At the LDA level, Be4SeO3 [P-43m] shows an energy relative to the composition-weighted average of BeSe and BeO in their F-43m forms of 418.1 meV per atom.
Measurements on PtSe2 (1T, P-3m1) find a band gap of 0.62 eV (film, bilayer, scanning tunneling spectroscopy). According to rVV10, 1T-platinum(IV) selenide [P-3m1] (+1.5% uniaxial strain along [11-20]) has a calculated band gap of 0.00 eV.
At the HSE03+SOC level, V2S [P4/nmm] shows a DOS within ~0.2 eV of E_F of 0.505 states/eV per atom.
At the r²SCAN level, Hg2Sn2As3Sb [C2] shows a volume per atom of 30.1 Å³/atom.